DFT results

HSE run on MnFe7Pd6Ni2 [C2] (remark: doubtful: it includes the strain energy of another functional's geometry) finished: mixing enthalpy with respect to I4/mmm Mn4Pd3Ni and I4/mmm Fe4Pd3Ni = 14.16 meV/atom